Calculated properties

With G0W0 from r²SCAN, we obtain for Zn3BeTe4 in P-43m, no. 215 (start: r²SCAN) a minimum over k of Ec(k) − Ev(k) in r2SCAN-based G0W0 of 3.04 eV and a difference between the direct and fundamental band gaps (G0W0 from r2SCAN) of 0.00 eV.